According to harmonic transition-state theory on r²SCAN+rVV10//rev-vdW-DF2, the formation of Hhfac* and NH2NH* from hfac* and N2H4* on Ru(0001) (Hhfac: hexafluoroacetylacetone (enol), hfac: hexafluoroacetylacetonate) (remark: the same calculation in rev-vdW-DF2 missed its lab check on barriers) has a log10 of the reverse rate coefficient in s⁻¹ per surface site at 300 °C, for unit coverages of the reacting species of 8.1. According to r²SCAN+rVV10, epitaxial W strained to the in-plane lattice of Au(110) has an in-plane misfit strain with respect to fcc (110) of the same atomic volume (positive in tension) of 2.9 %.